When Cu2Te3 (P-3m1) is calculated with r²SCAN+rVV10, the enthalpy of formation is 0.11 eV per atom.